Simulation summary

GGA-PBEsol run on orthorhombic Al3P2Sb (space group Imm2, no. 44) finished: ΔEf = -0.4 eV/atom
LDA run on cubic SnZn3S4 (space group P-43m, no. 215) finished: ΔEf = -0.6 eV/atom
GGA-PBEsol run on orthorhombic NbPdGe (space group Pnma, no. 62) finished: ΔEf = -0.6 eV/atom
r²SCAN run on orthorhombic Y4Al5Zn (space group Amm2, no. 38) finished: ΔEf = -0.5 eV/atom